First-principles data

formula & system & functional & remark & core-level Hf 4f7/2 binding-energy shift (relative to the substrate's own line) [eV] \\
\hline
(-111) face of monoclinic-phase HfO2 hydroxylated to 2.3 terminal and 2.3 bridging OH nm⁻² with 2.3 coadsorbed H2O nm⁻² & surface Hf atom (bonded to 6 O, and to N of the adsorbate; 1.9 Å below the adsorbate-free surface's top heavy atom) beside the adsorbed product of the step O-H* + SiH2(NEt2)2 → O-SiH2(NEt2)* + HNEt2, surface coverage 0.76 nm⁻² & PBEsol ΔSCF on r2SCAN+rVV10 geometries & its lab check passed, but had no case like this; the product may have lower forms; less sure for a transition metal in a compound & 0.32 \\